Computed values

Task: estimate the LDA result for a two-dimensional crystal of tin disulfide.
Answer: E$_{vac}$ − E$_{VBM}$ 6.93 eV

Task: estimate the LDA result for a two-dimensional crystal of Ga$_{2}$SeS (remark: doubtful).
Answer: E$_{vac}$ − E$_{VBM}$ 6.17 eV

Task: estimate the r2SCAN result for Ti2Mo2CN (space group Imm2).
Answer: E$_{f}$ -0.70 eV/atom

Q: What does r2SCAN give for AgNaCl$_{2}$ (space group No. 129) (4:4 superlattice)?
A: The hole effective mass m$_{h}$* harmonically averaged over directions is 0.812 m_0.

Task: estimate the PBEsol result for CaCl2-type calcium bromide (space group No. 58).
Answer: calculated bandgap energy 4.50 eV

Task: estimate the PBE+D3(BJ) result for a sheet of SiTe2.
Answer: work function 4.71 eV

Task: estimate the PBE result for MgCdPbZnTe4 (space group Cm) (1 + 1 superlattice) (remark: doubtful).
Answer: hole effective mass m$_{h}$* harmonically averaged over directions 0.851 m_0

Q: What does PBE give for ZnCd$_{3}$S$_{2}$Te$_{2}$ (space group No. 6)?
A: The D$_{calc}$ is 5.115 g/cm3, the ⟨d$_{NN}$⟩ is 2.579 Å, the unit cell dimension a is 7.200 Å, the lattice constant b is 4.327 Å, the c lattice constant is 7.522 Å and the conventional unit-cell parameter β is 90.05 degrees.

Task: estimate the PBEsol result for Al$_{2}$ZnNa$_{6}$ (space group No. 12) (remark: doubtful: it includes the strain energy of another functional's geometry).
Answer: E$_{f}$ 0.13 eV/atom

Task: estimate the PET-OMat-S (machine-learned potential) result for NiPt$_{2}$Fe (space group No. 47).
Answer: incompressibility 192 GPa

Task: estimate the PBEsol result for Ni$_{2}$PtPdFe$_{4}$ (space group No. 123) (1:1 superlattice).
Answer: mean density of states in a window of roughly ±0.4 eV centred on E$_{F}$ 0.754 states/eV per atom, spin polarisation near the Fermi level -37.38 % and max. atomic spin moment m$_{s}$ 2.799 μB

Task: estimate the LDA result for a two-dimensional crystal of PtSSe (180°-twisted bilayer, Se-on-Pt stacking) (remark: doubtful).
Answer: E$_{vac}$ − E$_{VBM}$ 6.17 eV

Q: What does WC give for ScInGa2O6 (space group P-3m1) (1 + 1 superlattice)?
A: The volume per atom is 11.5 Å³ per atom.

Q: What does r2SCAN give for a two-dimensional crystal of TaSTe (2L, θ = 180°, S atop S) (remark: doubtful)?
A: The work function is 4.24 eV.

Q: What does PBE give for aluminum arsenide?
A: The unit cell dimension a is 5.732 Å, the D$_{calc}$ is 3.594 g/cm3, the ⟨d$_{NN}$⟩ is 2.482 Å and the average distance from As to its 4 nearest neighbors is 2.482 Å.
When AlAs (F-43m) is measured, a = 5.66 Å (298 K) and the density is 3.76 g/cm³ (zincblende, calculated from lattice parameter).

Q: What does PBE+D3(BJ) give for a two-dimensional crystal of HfSTe (bilayer, parallel stacking, Te over Hf)?
A: The mean density of states in a window of roughly ±0.2 eV centred on E$_{F}$ is 0.216 states/eV per atom and the bilayer E$_{bind}$ per unit area is 0.378 J/m2.

Task: estimate the PBE+D3(BJ) result for a two-dimensional crystal of BiSbTe$_{3}$ (double layer, interlayer rotation 180°, Te over a subsurface Te site).
Answer: calculated direct band gap 0.561 eV

Q: What does HSE06@PBE give for a two-dimensional crystal of WSeTe (remark: doubtful)?
A: The EA is 2.84 eV.

Task: estimate the MACE-MPA-0 (machine-learned potential) result for Al$_{2}$Li$_{2}$P$_{2}$IBr (space group No. 156) (2:2 superlattice).
Answer: volume per atom 26.3 Å³ per atom

Q: What does PBE+D3(BJ) give for a two-dimensional crystal of ScInSTe$_{2}$ (180°-twisted bilayer, S-on-In stacking)?
A: The calculated bandgap energy is 0.00 eV.

Task: estimate the rev-vdW-DF2 result for Nb2SSeTe2 (space group P3m1, trigonal).
Answer: E$_{f}$ -0.72 eV/atom

Task: estimate the PBE+D3(BJ) result for a sheet of TiSe2 (two layers, parallel, Se over Ti) (remark: doubtful).
Answer: E$_{vac}$ − E$_{VBM}$ 5.99 eV

Q: What does LDA give for a two-dimensional crystal of Bi$_{2}$SeTe$_{2}$ (bilayer, parallel stacking, Te over Bi)?
A: The EA is 4.81 eV.

Q: What does rev-vdW-DF2 give for WMoTe$_{2}$Se$_{2}$ (space group No. 156) (2:2 superlattice)?
A: The E$_{f}$ is -0.34 eV/atom.

Task: estimate the r2SCAN+rVV10 result for a two-dimensional crystal of tungsten disulfide (180°-twisted bilayer, S-on-W stacking).
Answer: calculated direct band gap 2.015 eV

Q: What does LDA give for Y$_{2}$AgRbF$_{8}$ (space group No. 11) (2:2 superlattice) (remark: doubtful)?
A: The hole effective mass m$_{h}$* harmonically averaged over directions is 7.135 m_0.

Task: estimate the GLLB-SC result for CdZnTe$_{2}$ (space group No. 156) (1:1 superlattice).
Answer: m$_{e}$* 0.08 m_0

Task: estimate the r2SCAN result for a two-dimensional crystal of HgGeSe$_{2}$ (180°-twisted bilayer, Se-on-Hg stacking).
Answer: mean density of states in a window of roughly ±0.2 eV centred on E$_{F}$ 0.150 states/eV per atom

Q: What does LAK give for NiPtFeMn (space group No. 160) (remark: not the ground state)?
A: The spin polarisation near the Fermi level is -39.70 % and the max. atomic spin moment m$_{s}$ is 3.650 μB.

Q: What does PBE+D3(BJ) give for a two-dimensional crystal of indium monoselenide (2L, θ = 180°, Se atop Se)?
A: The unit cell dimension a is 4.017 Å, the ⟨d$_{NN}$⟩ is 2.659 Å, the z$_{max}$ − z$_{min}$ of the atomic positions is 14.48 Å and the interlayer separation d (center to center) is 9.092 Å.

Task: estimate the PBEsol+D3(BJ) result for a sheet of Bi2S3.
Answer: EA 5.12 eV

Task: estimate the vdW-DF-cx result for FeCoPdPtB4 (space group P1, no. 1) (m/n superlattice, m = 2, n = 2).
Answer: mean density of states in a window of roughly ±0.4 eV centred on E$_{F}$ 0.305 states/eV per atom